DFT results

Calculations on orthorhombic KHTe [Pbca] with a calculation of effective masses (r2SCAN on HSE06+D3's structure, without spin-orbit coupling) yield a VB1–VB2 splitting at the VBM of 0.19 eV.